Simulation summary

DFT-PBEsol gives the (1 0 1) Sc5Ru4Ga surface in P4/mmm, tetragonal (9.4 Å slab) a surface formation energy of 2.3 J m⁻².

DFT-HSE06 predicts that the (10-10) TaIrCo surface in P6_3/mmc, hexagonal (14.6 Å slab) (remark: doubtful: it includes the strain energy of another functional's geometry) has a surface formation energy of 2.7 J m⁻².

DFT-r2SCAN predicts that the (1 0 0) AlAsO4 surface in Cmmm, orthorhombic (6.0 Å slab) has a surface formation energy of 2.2 J m⁻².

SevenNet-0 (machine-learned potential) predicts that the (0 1 0) Pb4SnS3Se2 surface in Cm, monoclinic (8.4 Å slab) has a surface formation energy of 0.2 J m⁻².

HISS gives the (10-10) Ra2SrPo3 surface in P-3m1, trigonal (4.4 Å slab) (remark: doubtful: it includes the strain energy of another functional's geometry) a surface formation energy of 0.6 J m⁻².

AM05 gives the (0001) VPt3 surface in P6_3/mmc, hexagonal (6.7 Å slab) (remark: doubtful: it includes the strain energy of another functional's geometry) a surface formation energy of 2.1 J m⁻².

PET-OMat-S (machine-learned potential) predicts that the (010) surface of CoPS in Pmn21 (8.7 Å film) has a surface formation energy of 1.3 J m⁻².

DFT-r2SCAN predicts that the (0 0 1) BaAg2GeS4 surface in I222, orthorhombic (11.9 Å slab) has a surface formation energy of 0.4 J m⁻².